Computed values

| Compound | Space group | Case | Method | Remark | Result |
|---|---|---|---|---|---|
| CoPt5(10-10) surface | #189 | film thickness 8.2 Å | HSE06 hybrid DFT | - | D(E) averaged from about 0.2 eV below to about 0.2 eV above EF 0.415 states/eV per atom; spin polarization around the Fermi energy -50.63 %; maximum atom-resolved spin moment 2.579 Bohr magnetons |
| In4TeS3 | #6 | substitutional Bi impurity at the Te site (Bi_Te), 1 in every 4 substituted | MS-B86bl | - | calculated largest energy gap near the Fermi level 0.533 eV; calculated highest occupied to lowest unoccupied eigenvalue gap 0.000 eV |
| V3CoNi2Si3 | #156 | neutral Si vacancy defect (Va_Si) (site 2 of 3), simulation box of 36 atoms | r2SCAN meta-GGA | doubtful | average nearest-neighbor outward relaxation at the defect site -0.021 Å; greatest distance moved by any host atom 0.222 Å |
| Sc5Cu4Al | - | (101) film, about 13 Å thick ({510} on the underlying cubic axes) | GAM | - | electron work function 3.5 eV |